When C<sub>7</sub>H<sub>2</sub>Br<sub>2</sub>FN (space group P2<sub>1</sub>/c) is calculated with r2SCAN+rVV10, the energy separation ΔE to the next valence band is 0.00 eV.
We ran r2SCAN+U shifted to the HSE06 gap on NaFe(SO4)F (space group C2/c) and found that its long-wavelength limit of the optical refractive index n<sub>∞</sub> is 1.61, its electronic part of the relative permittivity (ε<sub>el</sub>) is 2.58, its index of refraction at 589 nm is 1.62, its optical birefringence (λ → ∞) is 0.014, its birefringence (λ = 589 nm) is 0.015 and its ν<sub>d</sub> is 65.